crystal  system  theory  remark  mean ΔE_rxn from zero up to this coverage [eV]
Ge(100)-(2×1):H (one H on each dimer atom) with 6.3 H per nm² replaced by Cl  reaction H(surface) + 1/2 Cl2(g) → Cl(surface) + 1/2 H2(g), 1.28 nm^2 surface supercell  RPBE//r2SCAN+rVV10  r2SCAN+rVV10 missed its lab check on metals  -1.35